DFT results

the aqueous cleavage of the Ge-H bond of GeH(GeH3)2-H (a cluster model of germanium) by NH3, 3 further explicit waters, etchant at 1 mol/L, direct path with no adduct by PBE0-D3(BJ)/SMD//B3LYP-D4 (remark: this method missed its lab check; the change with temperature is unreliable; ωB97M-V's barriers for Ge and SiGe are far above those from measured etch rates) -> log10 k (Eyring, per bond, k in s⁻¹, 80 °C, 1 M etchant) -14.2
reaction of Ge(OH)₃-NHGe(OH)₃ (a model cluster for the oxidized germanium nitride surface) with H₂O₂ in water that breaks the Ge–N bond without O–O cleavage, 3 additional explicit water molecules, 1 M etchant, associative mechanism by PBE0-D3(BJ)/SMD//B3LYP-D4 (remark: this method missed its lab check; the change with temperature is unreliable) -> log10 k (Eyring, per bond, k in s⁻¹, 80 °C, 1 M etchant) 3.5
reaction in which peracetic acid oxidizes the Si–Sn bond of the SiGeSn model cluster SiF₃–SnH₃ in water, 3 additional explicit water molecules, 1 M etchant, stepwise oxidation by PBE0-D3(BJ)/SMD//B3LYP-D4 (remark: this method missed its lab check; the change with temperature is unreliable) -> log10 k (Eyring, per bond, k in s⁻¹, 80 °C, 1 M etchant) 6.2
aqueous-phase scission of the hafnium–oxygen bond in Hf(OH)₃-OHf(OH)₃ (a molecular model for HfO₂) by the H₂PO₄⁻ ion, 3 extra explicit H2O, [etchant] = 1 M, incoming ligand coordinates to the metal first by PBE0-D3(BJ)/SMD//B3LYP-D4 (remark: this method missed its lab check; the change with temperature is unreliable; the metal has fewer neighbors than in many solids, so may react far more easily than its film; the metal may hold too few waters; ωB97M-V's barriers on metals are below measured ones; forms with a further bridge, which can be much lower, were left out) -> log10 k (Eyring, per bond, k in s⁻¹, 80 °C, 1 M etchant) 2.8, log10 k (Eyring, per bond, k in s⁻¹, 160 °C, 1 M etchant) 4.4
the aqueous oxidation of the Si-H bond of Si(BH3⁻)(SiH3)(OH)-H (a cluster model of silicon with boron) by HO2⁻, 3 further explicit waters, etchant at 1 mol/L, multistep oxidation by LC-ωPBE-D3(BJ)/SMD//B3LYP-D4 (remark: this method missed its lab check; the change with temperature is unreliable; continuum solvation is poor at so high a charge) -> log10 k (Eyring, per bond, k in s⁻¹, 80 °C, 1 M etchant) -5.9
HCl-mediated Sn–O bond scission in the SnO₂ model cluster Sn(OH)₃-OSn(OH)₃ in water, 3 extra explicit H2O, [preassociated etchant] = 1 M, via initial coordination of the entering group to the metal by ωB97M-V/C-PCM//B3LYP-D4 (remark: this method missed its lab check; the change with temperature is unreliable; the metal has fewer neighbors than in many solids, so may react far more easily than its film; the metal may hold too few waters; ωB97M-V's barriers on metals are below measured ones; forms with a further bridge, which can be much lower, were left out) -> log10 of the pseudo-first-order Eyring rate constant per bond in s⁻¹ at 80 °C and 1 mol/L preassociated etchant 6.4
aqueous-phase scission of the germanium–silicon bond in Ge(SiH₃)₃-SiH₃ (a molecular model for SiGe) by the OH⁻ ion, 3 more waters included explicitly, 1 mol dm⁻³ etchant, proceeds directly with no adduct by PBE0-D3(BJ)/SMD//B3LYP-D4 (remark: this method missed its lab check; the change with temperature is unreliable; ωB97M-V's barriers for Ge and SiGe are far above those from measured etch rates) -> log10 k (Eyring, per bond, k in s⁻¹, 80 °C, 1 M etchant) -7.9
the aqueous cleavage of the Si-O bond of Si(CH3)2F-OSiH3 (a cluster model of a low-k organosilicate) by H3PO4, 3 further explicit waters, etchant at 1 mol/L, associative path by PBE0-D3(BJ)/SMD//B3LYP-D4 (remark: this method missed its lab check; the change with temperature is unreliable) -> log10 k (Eyring, per bond, k in s⁻¹, 80 °C, 1 M etchant) -1.1, log10 k (Eyring, per bond, k in s⁻¹, 160 °C, 1 M etchant) -0.6